TiOBr in Pmmn, (001) surface, ending in Br over Ti | r2SCAN+U+rVV10 | outward relaxation of surface Br atoms relative to the slab center: 0.01 Å
LaB<sub>6</sub> (lanthanum hexaboride) in Pm-3m, (110)-oriented surface, top layer half a plane of LaB<sub>2</sub>, then 2 B | r²SCAN | outward relaxation of surface La atoms relative to the slab center: -0.25 Å | outward relaxation of surface B atoms relative to the slab center: -0.07 Å
Co<sub>3</sub>N (tricobalt nitride) in P6<sub>3</sub>22, (0001)-oriented surface, top layer half a plane of N, then 3 Co | r²SCAN | outward relaxation of surface N atoms relative to the slab center: -0.17 Å
C1 Ga1 Sc3(111) in Pm-3m, top layer half a plane of C, then Sc<sub>3</sub>Ga | r²SCAN | outward relaxation of surface C atoms relative to the slab center: -0.23 Å
half-Heusler ScNiSb(100), top layer half a plane of Ni, then ScSb | r²SCAN | outward relaxation of surface Ni atoms relative to the slab center: -0.36 Å
Ba2 O6 Ti1 Zr1(210) in Fm-3m, top layer half a plane of Ba<sub>2</sub>O<sub>2</sub>, then ZrTiO<sub>4</sub> | r²SCAN | outward relaxation of surface Ba atoms relative to the slab center: -0.13 Å | outward relaxation of surface O atoms relative to the slab center: -0.02 Å
ordered In<sub>0.25</sub>Ga<sub>0.75</sub>As(100) in P-43m, top layer half a plane of Ga, then 2 As | r2SCAN+rVV10 | outward relaxation of surface Ga atoms relative to the slab center: -1.17 Å
K2SeBr6 in P4/mnc, (100) surface, ending in half a plane of Br over half a plane of Br and K2SeBr2 | r2SCAN+rVV10 | outward relaxation of surface Br atoms relative to the slab center: -0.10 Å
In3 Se3 Te1(10-14) in R-3, top layer Se, then In | r2SCAN+rVV10 | outward relaxation of surface Se atoms relative to the slab center: -0.17 Å
FeGa<sub>3</sub> (iron trigallide) in P4<sub>2</sub>/mnm, (111)-oriented surface, top layer half a plane of Ga, then Ga | r²SCAN | outward relaxation of surface Ga atoms relative to the slab center: -0.14 Å
ordered Ga<sub>0.2</sub>Al<sub>0.8</sub>Sb(110) in Imm2, top layer half a plane of Ga, then Sb | r2SCAN+rVV10 | outward relaxation of surface Ga atoms relative to the slab center: -0.96 Å
calcium metagermanate wollastonite(01-1) in P-1, top layer O, then 2 O | r²SCAN | outward relaxation of surface O atoms relative to the slab center: -0.07 Å
Mn3Pt in I4/mmm, (112) surface, ending in Mn3Pt over Mn3Pt | r²SCAN | outward relaxation of surface Mn atoms relative to the slab center: 0.05 Å | outward relaxation of surface Pt atoms relative to the slab center: -0.09 Å
F1 H4 N1 O4 S1 Sn1(010) in P2<sub>1</sub>/c, top layer SnO, then SO | r2SCAN+rVV10 | outward relaxation of surface Sn atoms relative to the slab center: -0.11 Å | outward relaxation of surface O atoms relative to the slab center: -0.02 Å
Na3Ca3GaP4 in P63mc, (10-10) surface, ending in Ca over 2 Na | r²SCAN | outward relaxation of surface Ca atoms relative to the slab center: -0.30 Å
Al1 Cu1 S1 Te1(010) in Cc, top layer Al, then TeS | r²SCAN | outward relaxation of surface Al atoms relative to the slab center: -0.68 Å